titanium tantalum aluminum carbide (TiTaAlC) (P-6m2, hexagonal), vanadium atom occupying a Ti lattice site, site fraction 1/8 | r²SCAN+rVV10 | substitution energy E_sub 0.72 eV
Cd3SeTe2 (Cc, monoclinic), I_{Se} defect, site fraction 1/6 | DFT-PBEsol (remark: doubtful) | substitution energy E_sub 0.94 eV
magnesium titanium carbide (MgTi2C) (R-3m, rhombohedral), N_{C} defect, site fraction 1/7 | optB88-vdW (remark: doubtful: it includes the strain energy of another functional's geometry) | substitution energy E_sub -2.10 eV
ordered Mg0.25Hg0.75Te (P-43m, cubic), Ga_{Hg} defect, site fraction 1/12 | DFT (LDA) (remark: doubtful: it includes the strain energy of another functional's geometry) | substitution energy E_sub -0.02 eV
B3Si (Imma, orthorhombic), Ni_{Si} defect (site 1 of 2), site fraction 1/8 | DFT-r2SCAN | substitution energy E_sub 2.02 eV
Ba3Sr (P-6m2), Lu substituting for Ba (next to 12 Ba), 1 in 27 | r²SCAN+SOC (remark: doubtful: it includes the strain energy of another functional's geometry) | substitution energy E_sub 1.12 eV
ruthenium monoboride (RuB) (P-6m2, hexagonal), Ir_{Ru} defect, site fraction 1/18 | MACE-MPA-0 (machine-learned potential) | substitution energy E_sub -0.06 eV
Ge2Si (C222_1, orthorhombic), Al_{Ge} defect (site 2 of 3), site fraction 1/32 | r²SCAN+SOC (remark: doubtful: it includes the strain energy of another functional's geometry) | substitution energy E_sub 0.65 eV
niobium titanium oxide (NbTi3O8) (C2/m, monoclinic), Hf_{Ti} defect (site 1 of 2), site fraction 1/12 | DFT-r2SCAN (remark: doubtful) | substitution energy E_sub -1.02 eV
Ca2Pd intermetallic (P31m, trigonal), Zn_{Pd} defect (site 2 of 2), site fraction 1/9 | r²SCAN+rVV10 | substitution energy E_sub 1.02 eV
dicalcium cuprate (Ca2CuO3) (Immm, orthorhombic), Cd_{Ca} defect, site fraction 1/10 | SevenNet-l3i5 (machine-learned potential) | substitution energy E_sub 4.11 eV
palladium germanide (Pd2Ge) (P31m, trigonal), As_{Ge} defect (site 2 of 2), site fraction 1/9 | DFT-HSE06 (remark: doubtful: it includes the strain energy of another functional's geometry) | substitution energy E_sub 0.34 eV
Ni3V2O8 (Cmce), F substituting for O (site 2 of 3), 1 in 16 | r²SCAN+rVV10 (remark: doubtful: the run may have ended in a false, metastable or unconverged electronic or spin state) | substitution energy E_sub -0.01 eV
tetragonal iron hemiboride, Sb_{Fe} defect, site fraction 1/16 | PET-OMat-S (machine-learned potential) | substitution energy E_sub 3.03 eV
Cd4STe5Zn2 (P1, triclinic), Ga_{Zn} defect (site 1 of 2), site fraction 1/6 | DFT-PBEsol | substitution energy E_sub 0.91 eV
Y3ScIn4N8 (Cm), Cd substituting for In (site 3 of 4), 1 in 8 | r²SCAN+rVV10 | substitution energy E_sub 1.64 eV
L12 Co3Ta, Ga_{Co} defect, site fraction 1/24 | DFT-r2SCAN | substitution energy E_sub -0.31 eV
L12 NbRu3, Pb_{Nb} defect, site fraction 1/8 | r²SCAN-L (remark: doubtful: it includes the strain energy of another functional's geometry) | substitution energy E_sub 2.80 eV
rhodium iridium telluride (RhIr2Te6) (C2/m, monoclinic), Sb_{Ir} defect, site fraction 1/12 | DFT-r2SCAN | substitution energy E_sub 1.95 eV
β-gallium monoselenide (P6_3/mmc, hexagonal), Cr_{Ga} defect, site fraction 1/16 | SevenNet-0+D3(BJ) (machine-learned potential) | substitution energy E_sub 1.81 eV
hafnium tantalum vanadium silicide (HfTaVSi6) (P2, monoclinic), Ga_{Si} defect (next to 1 Hf, 5 Si, 1 Ta and 3 V), site fraction 1/24 | WC (remark: doubtful: it includes the strain energy of another functional's geometry) | substitution energy E_sub 0.54 eV
strontium calcium manganese selenide (SrCaMnSe3) (Cmcm, orthorhombic), Ag_{Mn} defect, site fraction 1/6 | r²SCAN+rVV10 (remark: not the ground state) | substitution energy E_sub 1.74 eV
calcium scandium oxide (CaSc2O4) (Cmcm, orthorhombic), Cd_{Ca} defect, site fraction 1/6 | DFT (LDA) (remark: doubtful: it includes the strain energy of another functional's geometry) | substitution energy E_sub 4.65 eV
AsGa7P6 (Cm, monoclinic), S_{P} defect (site 4 of 6), site fraction 1/12 | OFR2 (remark: doubtful: it includes the strain energy of another functional's geometry) | substitution energy E_sub 0.66 eV
indium gallium phosphide (InGa2P3) (Pm, monoclinic), Te_{P} defect (site 6 of 6), site fraction 1/12 | DFT-r2SCAN (remark: doubtful) | substitution energy E_sub 1.40 eV
ordered In2.5Ga0.5N2As (P1, triclinic), Ge_{As} defect (next to 1 Ga and 3 In), site fraction 1/4 | DFT-HSE06 | substitution energy E_sub 1.10 eV
sodium lead sulfide (Na2Pb2S3) (P-1, triclinic), In_{Pb} defect, site fraction 1/10 | MS-B86bl (remark: doubtful: it includes the strain energy of another functional's geometry) | substitution energy E_sub 0.70 eV
C2HgIKN2 (Cmcm, orthorhombic), Ba_{K} defect, site fraction 1/6 | DFT (LDA) (remark: doubtful: it includes the strain energy of another functional's geometry) | substitution energy E_sub -0.90 eV
α-cristobalite silicon(IV) oxide, Cd_{Si} defect, site fraction 1/8 | DFT-r2SCAN | substitution energy E_sub 10.85 eV
calcium gold antimonide (Ca4Au3Sb) (I4/mmm, tetragonal), Ag_{Au} defect (14-fold site), site fraction 1/12 | SevenNet-0 (machine-learned potential) | substitution energy E_sub 0.79 eV
Ni3Al2 (Fdd2), Co substituting for Ni (site 1 of 2), 1 in 18 | DFT (LDA) (remark: doubtful: it includes the strain energy of another functional's geometry) | substitution energy E_sub 0.49 eV
ordered ZnS0.25Se0.5Te0.25 (Amm2, orthorhombic), Al_{Zn} defect (next to 2 Se and 2 Te), site fraction 1/16 | r²SCAN-L (remark: doubtful: it includes the strain energy of another functional's geometry) | substitution energy E_sub 0.83 eV